DFT results

Formula, Space group, Case, Method, Remark, Result
4H-SiC, P63mc, "Mo on Si's site, 4H polytype, charge -1, spin 3/2, on the quasi-cubic site of Si, about Cs symmetry", PBEsol on HSE06 geometries, -, combined contribution of all carbon atoms to the net spin magnetisation 0.61 electrons; combined contribution of all molybdenum atoms to the net spin magnetisation 1.69 electrons; combined contribution of all silicon atoms to the net spin magnetisation 0.70 electrons
cubic diamond (carbon), -, "Mg_C–O_C center, Q = +1, S = 3/2, point group ~Cs", PBEsol on HSE06 geometries, the ground state is unsure, combined contribution of all carbon atoms to the net spin magnetisation 2.76 electrons; combined contribution of all magnesium atoms to the net spin magnetisation 0.13 electrons; combined contribution of all oxygen atoms to the net spin magnetisation 0.11 electrons